First-principles data

With DFT (PBEsol), we obtain for Pb6SeTe5 (space group C2/m, #12) ((100) biaxial strain, ε∥ = +2.4%, ε⊥ = 0) a CBM effective mass of 0.13 m_e.